Simulation summary

r2SCAN shifted to the HSE06 gap run on Zr3FeCu2S8 (R-3m) finished: calculated offset of the absorption onset above the band gap = 0.00 eV, direct absorption onset at α = 10 μm⁻¹ = 1.01 eV, direct-transition absorption coefficient α(589 nm) = 29 per μm, ideal solar cell efficiency for a 0.5 μm thick absorber with direct absorption only = 26.2 %
r2SCAN shifted to the HSE06 gap run on Y3LaS6 (P21/m) finished: calculated offset of the absorption onset above the band gap = 0.74 eV, direct absorption onset at α = 10 μm⁻¹ = 3.70 eV, direct-transition absorption coefficient α(589 nm) = 0.017 per μm, ideal solar cell efficiency for a 0.5 μm thick absorber with direct absorption only = 7.8 %